First-principles data

Crystal, Space group, Case, Functional, Remark, Result
β-nickel oxalate(001) surface, -, "O-terminated, with O and C beneath, from the bulk band edges", r2SCAN+U, -, electron affinity 4.22 eV
orthorhombic Hg2BeTe3, Cmc2_1, tellurium on the mercury site, r2SCAN+rVV10 with HSE06 band edges, further charges may be stable, zero phonon line (hole capture at charge -2) 0.86 eV; relaxation energy (hole capture at charge -2) 0.28 eV; mean phonon energy (hole capture at charge -2) 14 meV; lower bound on the Huang Rhys factor (hole capture at charge -2) 19.7; classical barrier to nonradiative capture (hole capture at charge -2) 0.29 eV; emission peak if radiative (hole capture at charge -2) 0.58 eV
tetragonal ZrVSi(001) surface, P4/nmm, "Zr-terminated, with Si beneath", r²SCAN, -, work function 2.82 eV
RbLaF4, Pnma, "(101) surface, ending in Rb over F and F, from the bulk band edges", HSE, -, electron affinity -0.70 eV
wurtsalt ZnZrN2, -, lithium-for-zinc substitution, DD-RSH-CAM, -, transition level above valence band (0/-1) 0.00 eV; transition level below conduction band (0/-1) 3.39 eV
BiNbO4, P-1, "(011) surface, ending in O over O, O and Nb, from the bulk band edges", r²SCAN, -, electron affinity 4.85 eV
rhombohedral Hf3ZrS8, R-3m, "sulfur vacancy, Wyckoff site 18h, x = 0.17, y = 0.83, z = 0.09, growth conditions giving the lowest defect formation energy", r2SCAN+rVV10 with HSE06 band edges, further charges may be stable, formation energy with Fermi level at valence band top (charge +2) -0.52 eV; formation energy with Fermi level at valence band top (charge +1) 1.09 eV; formation energy with Fermi level at valence band top (charge 0) 2.77 eV
tetragonal La2Zn2SbAsO2(102) surface, P4mm, "O-terminated, with Zn and Sb beneath, from the bulk band edges", HSE, -, ionization energy 3.73 eV